First-principles data

Crystal; Case; Functional; Remark; Solute binding energy at the most stable site relative to an interstitial site in bulk Cu, negative if bound [eV]
H at the Σ13 (510)[001] symmetric tilt grain boundary in fcc Cu; one solute atom per 0.98 nm²; DFT-PBEsol; the same calculation in r2SCAN missed its lab check; -0.28